We ran DFT-r2SCAN on scheelite VScO$_{4}$ and found that its static dielectric constant is 21.8.

We ran optB88-vdW on Pd5Pb (R32) and found that its formation enthalpy is -0.16 eV/atom.

When cesium gold cadmium iodide (Cs$_{2}$AuCdI) (P4/nmm) (at 2 GPa) is calculated with HSEsol+SOC, the average volume per atom is 37.7 A^3/atom.

We ran DFT (LDA) on Hf$_{2}$CN (Pmma) (on the lattice of Nb2CN) and found that its mean density of states in a window of roughly ±0.2 eV centred on E$_{F}$ is 0.269 states/eV per atom.